DFT results

Q: What does r2SCAN+U give for Zn3V4(PO4)6 (#2)?
A: The elastic stiffness C44 is 74.3 GPa, the elastic stiffness C55 is 54.8 GPa, the elastic stiffness C66 is 53.8 GPa, the elastic stiffness C14 is -3.0 GPa, the elastic stiffness C15 is -14.5 GPa and the elastic stiffness C16 is -2.6 GPa.

Q: What does DFT (r2SCAN) give for LaAgZnAl (#216)?
A: The shortest Ag–Al bond length is 3.02 Å, the shortest La–Ag bond length is 3.02 Å and the shortest La–Zn bond length is 3.02 Å.

Task: estimate the DFT (r2SCAN) result for Sc2RhGeSi (#12).
Answer: CIELAB lightness L* 74, CIELAB a* (+ red, − green) 0.00, b* value 1 and C* (CIELAB color) 1

Q: What does DFT (r2SCAN) give for KAm(SO4)2 (P-1)?
A: The electron m* at 3° relative to [10−1] is 49 m₀.

Task: estimate the DFT (r2SCAN) result for PdRhO2 (R-3m).
Answer: ωp 3.37 eV, RMS Fermi velocity 5.99 ×10⁵ m/s, interconnect figure of merit ρλ 25.9 ×10⁻¹⁶ Ω m², minimum unscreened plasma frequency 0.24 eV, ωp,max 4.13 eV and ρλ along the most favorable axis 17.3 ×10⁻¹⁶ Ω m²

Q: What does r2SCAN+rVV10 give for Mg2RhBi5 (#63)?
A: The spectral extent of optical hyperbolicity is 0.00 eV and the interband ε2 averaged over 800–2500 nm is 47.

Task: estimate the r2SCAN with spin–orbit coupling result for Sc4SeS5 (#12).
Answer: ΔSO 0.14 eV, valence-band spin splitting 0.00 meV, linear-in-k valence-band spin-splitting parameter 0.00 eV Å, SOC-induced conduction-band spin splitting 0.00 meV and CB spin-splitting coefficient α 0.00 eV Å

Task: estimate the r2SCAN+rVV10 result for C20H18Cl4N8Pd2 (#2).
Answer: density-of-states mass of conduction electrons 10 m₀, effective density of states at the conduction band edge at 300 K 8e+20 cm⁻³, energy of the next conduction band above the lowest one 0.00 eV, hole effective mass mh* 14 m₀, hole density-of-states effective mass 10 m₀ and effective density of states in the valence band at 300 K 8.1e+20 cm⁻³